Calculated properties

r²SCAN molecular dynamics gives the recoil ejection of F from the surface of fluorinated α-Al2O3(1-102), with 8.2 terminal F and 8.2 bridging F per nm² (kick along the outward normal to the F atom, which has 1 F-Al bond to the surface and lies 0.01 Å below the highest atom, 1.22 nm² cell at 0 K, one trajectory after a recoil of 8.636 eV) a kinetic energy of the F along the normal (at 6 fs) of 6.66 eV, a kinetic energy of the F along the normal (at 13.19 fs) of 4.25 eV, a kinetic energy of the F along the normal (at 20.64 fs) of 2.69 eV, a kinetic energy of the F along the normal (at 32 fs) of 1.62 eV, a kinetic energy of the F along the normal (at 46.33 fs) of 1.05 eV and a kinetic energy of the F along the normal (at 63.42 fs) of 0.79 eV.
LAK on r²SCAN geometries gives Cd-substituted GaAs (F-43m, 3.7% Cd occupancy on the Ga site, 8.1×10²⁰ cm⁻³) (periodic array of neutral dopants, at the undoped r2SCAN lattice, no spin-orbit coupling) (remark: not checked against measurements) a shift on doping of the lowest level into which the valence band edge splits of -0.498 eV, a spectral weight of the lowest level into which the valence band edge splits of 12 %, a shift on doping of the second-lowest level into which the valence band edge splits of 0.164 eV and a spectral weight of the second-lowest level into which the valence band edge splits of 86 %.
r²SCAN ΔSCF on r²SCAN+rVV10 geometries gives a surface Hf atom (bonded to 6 O, and to O of the adsorbate; 1.6 Å below the adsorbate-free surface's top heavy atom; one of 2 alike) beside the adsorbed product of the step O-H* + Ti(OiPr)4 → O-Ti(OiPr)3* + iPrOH on hydroxylated m-HfO₂(1̄11) with terminal and bridging OH coverages of 2.3 and 2.3 nm⁻² (coverage 0.76 per nm²) (remark: its lab check passed, but had no case like this; the product may have lower forms; less sure for a transition metal in a compound) a core-level Hf 4f7/2 binding-energy shift (relative to the substrate's own line) of 0.11 eV, an initial-state part of the Hf 4f7/2 shift (relative to the substrate's own line) of 0.03 eV and a final-state (screening) part of the Hf 4f7/2 shift (relative to the substrate's own line) of 0.08 eV.
ωB97M-V//ωB97X-D3(BJ) gives the gas-phase reaction TaF₅ + HCOOH → Ta(HCOO)F₄ + HF (remark: this method missed its lab check on activation energies; the saddle lies below the separated products) an activation enthalpy at 298 K (from separated reactants, singlet path) of -15.5 kJ/mol.
HSE06 on r²SCAN geometries predicts that an In atom (bonded to 6 O; 2.55 Å from the defect) at interstitial H (charge -1; as a hydroxyl; nearest metals Zn at 2.4 Å, Zn at 2.5 Å, In at 2.6 Å, In at 2.6 Å and In at 2.8 Å) in amorphous oxide of In and Zn in the atomic ratio 1:2 (remark: such values missed their lab check, which had only other elements; a learned potential made the glass; it may ionize in a larger cell; metals trap two of the electrons, and in HSE06 such forms are almost never as stable as charge +1; includes a lasting rearrangement of the glass) has a quadrupole coupling C_Q of ¹¹⁵In of -146 MHz.
HSE06 on r²SCAN geometries predicts that an O atom (bonded to 2 In and 1 Ga at 1.88 to 2.16 Å) in a-InGaZnO₄ (low density, 5.24 g/cc) (defect-free, quenched sample 8) (remark: such values missed their lab check; a learned potential made the glass) has a quadrupole coupling C_Q of ¹⁷O of 3.55 MHz.
B2GP-PLYP-D3(BJ)//ωB97X-D3(BJ) predicts that the gas-phase dissociative ionization e⁻ + Al(OMe)2 → Al(OMe)⁺ + OCH3 + 2 e⁻ (remark: not checked against measurements) has a thermochemical threshold energy at 0 K of 11.39 eV.
HSE06-D3(BJ)//r²SCAN+rVV10 gives the reaction MoCl5 → MoCl4* + Cl* at a full inhibitor layer of 3-hexyne (bound by hexyne + H* → C6H11*; 2.7 per nm²) on amorphous MoO3 with 4.1 OH per nm² (a model of molybdenum's native oxide) (1.46 nm² cell) (remark: not checked against measurements; a product has no bond to the surface, and might desorb; a surface atom is drawn up, over an unknown barrier; its electronic state is in doubt; may be too low, as electrons probably enter the slab's coarsely sampled conduction band; one patch of a glass that a learned potential made) a reaction energy (from the separated reactants to the adsorbed products) of -1.47 eV.
DFT (r2SCAN) predicts that a Zn atom (bonded to 4 O at 1.91 to 2.06 Å) in amorphous In-Ga-Zn-O (In:Ga:Zn = 1:3:2) (defect-free, quenched sample 5) (remark: such values missed their lab check; a learned potential made the glass; the sign means little, as η is near 1) has a quadrupole coupling C_Q of ⁶⁷Zn of -12.8 MHz and a field-gradient asymmetry η of 0.92.
RPBE//rev-vdW-DF2 gives dissociation of adsorbed P2 into 2 P adatoms on the Al-terminated Al₃Ta(110) surface (remark: the barrier may be too low, as DFT didn't follow the whole path) an activation barrier from the adsorbed reactant of 1.23 eV.
harmonic transition-state theory on r²SCAN+rVV10//rev-vdW-DF2 predicts that hfac* + NH₃* → Hhfac* + NH₂* on Rh(211) (Hhfac: hexafluoroacetylacetone (enol), hfac: hexafluoroacetylacetonate) (remark: the same calculation in rev-vdW-DF2 missed its lab check on barriers; the slab's lower magnetic state isn't used) has a log10 of the backward rate constant in s⁻¹ (300 °C, per site at unit coverages) of 3.9.
r²SCAN+rVV10 predicts that the V_S–V_S vacancy pair (adjacent sites, same plane) in free-standing puckered ML GeS (remark: the same atoms are lower as another defect; such values missed their lab check) has a transition level above valence band (+1/0) of 0.51 eV, a transition level below conduction band (+1/0) of 1.47 eV, a transition level relative to the vacuum level (+1/0) of -4.83 eV, a transition level above valence band (0/-1) of 1.55 eV, a transition level below conduction band (0/-1) of 0.43 eV and a transition level relative to the vacuum level (0/-1) of -3.79 eV.
RPBE-D3(0) on r²SCAN+rVV10 geometries gives one HF molecule on free-standing monolayer h-BN with a divacancy (remark: r2SCAN+rVV10 missed its lab check on the few such cases measured; the molecule can also react with the sheet) an adsorption energy (in its physisorption well, negative if bound) of -0.310 eV.
r²SCAN+rVV10 gives one Zn atom on free-standing monolayer 1H-WS2 with a vacancy of one W and three of its S neighbours (cut from the upper face) (remark: this method missed its lab check) a binding energy (at its deepest site, against the free atom, positive if bound) of 1.72 eV, an energy relative to the free atom (at the transition state for passing through) of -1.55 eV, an energy relative to bulk Zn (at its deepest site) of -0.04 eV, an energy relative to bulk Zn (at the transition state for passing through) of 0.13 eV, an energy relative to an adatom on the pristine sheet (at its deepest site) of -1.55 eV and an energy relative to an adatom on the pristine sheet (at the transition state for passing through) of -1.38 eV.
r²SCAN-D4//ωB97X-D3(BJ) gives the gas-phase oxidative addition CoCp(CO) + CH3OH → CoH(CH3O)Cp(CO) (remark: the same calculation in ωB97M-V missed its lab check on activation energies) an activation enthalpy at 298 K (from separated reactants, triplet path) of 96.2 kJ/mol.
B2GP-PLYP-D3(BJ)//ωB97X-D3(BJ) gives the gas-phase dissociation Ir(acac)(C4H6) → Ir(acac) + 1,3-C4H6 (acac: acetylacetonato, ligand: butadiene) (remark: not checked against measurements) a bond dissociation energy at 0 K of 4.41 eV.